DFT results

Formula, Symmetry, Case, Theory, Remark, Result, experiment
Pd, R-3m, "(0001) surface, 13.6 Å film", PBEsol, -, work function 5.39 eV, "Pd (Fm-3m): work function 4.99 eV (value at 0 K, vacuum thermionic emission)"
Li2SrO2, P-3m1, -, MACE-MPA-0 (machine-learned potential), -, bulk modulus 73 GPa, -
Ti5Sn3, P63/mcm, "Lu_Ti (8-fold site), 1 out of 20", r²SCAN, -, electronic DOS in a window of about ±0.4 eV centered on the Fermi energy 0.844 states/eV per atom, -
CoNi2Cu, P4/mmm, -, r²SCAN, without LO-TO splitting, maximum zone-center phonon frequency (no LO-TO splitting) 294 cm⁻¹, -
Co3PtNi2, -, "(100) film, ~11 Å thick, indexed on the ordered crystal's axes", PBEsol, -, work function 4.57 eV, -
H8N2IBr, P4mm, -, r²SCAN, doubtful: it includes the strain energy of another functional's geometry, ΔE_mix vs. P4/nmm H4NI and P4/nmm H4NBr 3.035 meV atom⁻¹, -
Sb3Se4, R-3m, "S_Se (3-fold site), 1 out of 16", HSE06+D3(BJ), -, substitution energy E_sub 0.00 eV, -
BaAl2S4, I422, "(100) surface plane, film 11.5 angstroms in thickness", LDA, -, calculated bandgap 3.13 eV, "bulk BaAl2S4 (cubic, Pa-3): band gap 4.1 eV"
Na2CdSiSe4, I-4, -, r²SCAN, -, calculated largest energy gap near the Fermi level 2.522 eV; calculated E_LUMO − E_HOMO 2.522 eV, -
cubic ZnS, -, "Ge_Zn, 1 out of 16", PBEsol, -, substitution energy E_sub 2.25 eV, -
Mg2CdS2Se, Cmc21, "(010) surface, 7.1 Å film", HSE06, -, E_surf 0.46 J m-2, -
Sr2AgO2Br, R-3m, "(11-20) surface, 4.0 Å film", PBEsol, -, ionisation energy 3.98 eV, -
ScPd6Pb2, P-62m, -, PET-OMAD-S (machine-learned potential), -, C44 25.63 GPa; Poisson's ratio νH in the Hill approximation 0.382; polycrystalline longitudinal elastic wave velocity vl 3.788 km/s; polycrystalline transverse sound velocity 1.654 km/s; θD^el 215.5 K, -
1T-PtS2, -, -, HSE06+D3(BJ), -, calculated largest energy gap near the Fermi level 1.313 eV; calculated E_LUMO − E_HOMO 1.313 eV, band gap 0.95 eV (layer-type structure)
BaPtGa, P213, "(001) surface plane, film 10.2 angstroms in thickness", HSE06, -, electronic DOS in a window of about ±0.2 eV centered on the Fermi energy 0.388 states/eV per atom, -
SrIrZnSn, R3m, -, HSE03, -, electronic DOS in a window of about ±0.4 eV centered on the Fermi energy 0.366 states/eV per atom, -